{"formula": "silicon disulfide", "sg": "I-42d", "xc": "HSE06 hybrid DFT", "theoretical band gap [eV]": 3.99}
{"formula": "CaN2OW", "sg": "P2_1", "xc": "r²SCAN with spin-orbit coupling", "overall share of the conduction edge's spins on one axis in r2SCAN [%]": 75, "valley splitting of the valence edge in r2SCAN [meV]": 8}
{"formula": "As3In2K2", "sg": "C2/m", "xc": "r2SCAN meta-GGA", "energy of formation [eV/atom]": -0.48}
{"formula": "CrS3Tm", "sg": "P6_322", "xc": "r2SCAN meta-GGA", "remark": "4f moments left out", "largest atomic moment [μB]": 2.64, "magnetisation [T]": 0.00, "lead of parallel spins over the best other order [meV per magnetic atom]": -84}
{"formula": "CuLiMn5Te8", "sg": "P-42m", "xc": "r2SCAN meta-GGA", "shear modulus [GPa]": 5, "Young's modulus [GPa]": 15}
{"formula": "Te5Th2", "sg": "Cmcm", "xc": "r²SCAN+D4", "shear modulus [GPa]": 16, "Young's modulus [GPa]": 42}
{"formula": "O3SbSc", "sg": "Pnma", "xc": "TASK", "theoretical excess of the least direct gap over the band gap in TASK [eV]": 0.21}
{"formula": "O19Pt6Sr4", "sg": "I23", "case": "wavelength: 633, thickness: 10", "xc": "PBEsol, for the best-conducting or the mean polarisation", "remark": "above a zero of ε1 at 1.11 eV that is too damped to count", "energy of the lowest plasmon for the best-conducting or the mean polarisation [eV]": 22.92}
{"formula": "TeW(11-20) surface", "sg": "P6_3/m", "xc": "r²SCAN+rVV10", "surface energy [J/m2]": 0.20}
{"formula": "AsBO3", "sg": "Pna2_1", "case": "gap: HSE06, wavelength: 355, thickness: 500", "xc": "r²SCAN with independent particles and HSE06's gap, at long wavelengths", "long-wave refractive index by independent particles": 1.64, "long-wave birefringence by independent particles": 0.118}
{"formula": "AlIrSe3", "sg": "R-3", "xc": "HSE06 hybrid DFT", "theoretical least direct gap [eV]": 1.91}
{"formula": "SrNb2V2O11", "sg": "Cc", "xc": "r2SCAN meta-GGA", "shear modulus [GPa]": 39, "Young's modulus [GPa]": 96}
{"formula": "CoRh2O4", "sg": "Fd-3m", "xc": "r2SCAN meta-GGA", "shear modulus [GPa]": 63, "Young's modulus [GPa]": 170}
{"formula": "GeO2Sc2Si(101) surface", "sg": "P-4m2", "xc": "r2SCAN meta-GGA", "surface energy [J/m2]": 0.93}
{"formula": "Bi2In2Sn", "sg": "C2/m", "xc": "r²SCAN+rVV10", "net moment [μB/atom]": 0.00}
{"formula": "Ag4PS6Sb", "sg": "Cm", "xc": "r2SCAN meta-GGA", "bulk modulus [GPa]": 46}
{"formula": "BH4P", "sg": "Amm2", "xc": "r²SCAN+rVV10", "density [g/cm³]": 1.27, "energy above competing phases [meV/atom]": 7, "cohesive energy [eV/atom]": 3.36}
{"formula": "BC3N3O5Sr2", "sg": "R3", "xc": "HSE06 hybrid DFT", "energy of formation [eV/atom]": -1.67}
{"formula": "C4Ti5V", "sg": "C2/m", "xc": "r2SCAN meta-GGA", "energy of formation [eV/atom]": -0.77}
{"formula": "F5Hg2Te", "sg": "C2", "case": "wavelength: 326, thickness: 10", "xc": "r²SCAN, from the optical spectrum", "plasma energy of the free electrons [eV]": 3.06}
{"formula": "BaCuScSe2Te", "sg": "Cmcm", "xc": "HSE06 hybrid DFT", "theoretical least direct gap [eV]": 1.26, "theoretical band gap with spin-orbit coupling [eV]": 0.94}
{"formula": "chromium tantalate", "sg": "P2/c", "xc": "r²SCAN+U, with HSE06's ε∞", "static permittivity": 19.6, "observed": "CrTaO4 (P42/mnm): static permittivity 9.7 (ceramic, at 4 GHz)"}
{"formula": "Ca5Ir3O12", "sg": "P-62m", "xc": "r2SCAN meta-GGA", "bulk modulus [GPa]": 135}
{"formula": "MnHfO3", "sg": "R-3", "xc": "r²SCAN+U", "net moment [μB/atom]": 0.00}
{"formula": "PtSb2Te5", "sg": "P-3m1", "xc": "HSE06 with spin-orbit coupling", "band gap by HSE06 with spin-orbit coupling [eV]": 0.00, "inversion energy by HSE06 (negative if inverted) [eV]": -0.41, "topological band gap by HSE06 [eV]": 0.00}
{"formula": "indium(III) iodide", "sg": "C2/m", "xc": "r2SCAN meta-GGA", "volume [Å³/atom]": 42.1}
{"formula": "AlAuHgMgO4", "sg": "P2/m", "xc": "r²SCAN with independent particles and HSE06's gap, at long wavelengths", "long-wave birefringence by independent particles": 0.172, "long-wave refractive index by independent particles": 2.55}
{"formula": "CsCu4S3(103) surface", "sg": "P4/mmm", "xc": "r²SCAN+rVV10", "remark": "perhaps lowered by a distortion", "surface energy [J/m2]": 0.46}
{"formula": "CsIn2Sb2", "sg": "Immm", "xc": "r²SCAN+rVV10", "energy above competing phases [meV/atom]": 9, "states at Fermi level [per eV per atom]": 0.15}
{"formula": "Mg2SeTe(10-10) surface", "sg": "P6_3/mmc", "xc": "r²SCAN+rVV10", "surface energy [J/m2]": 0.62}
{"formula": "AlSi4C4N", "sg": "Pmc21", "xc": "r2SCAN meta-GGA", "volume [Å³/atom]": 10.4}
{"formula": "Ga7O32Ti2V7", "sg": "P1", "xc": "r2SCAN meta-GGA", "energy of formation [eV/atom]": -2.42}